Simulation summary

| compound | system | method | remark | Rice-Wang change in cleavage work per impurity atom (negative when embrittling), impurity left on the Ru side of the cleaved interface [eV] | change in work of separation per area for cleavage that leaves the solute on ruthenium [J m⁻²] |
|---|---|---|---|---|---|
| N at the Ru(0001)/TiN(111) coincidence interface with Ti-terminated TiN | 1 solute per 1.01 nm², 16:13 surface unit cell match, twist angle 13.9°, TiN strain 0.3% and 0.3% | DFT (r2SCAN) | this method missed its lab check; an idealized interface, with no sites tried inside the TiN; the conductor would break within itself first | -0.10 | -0.02 |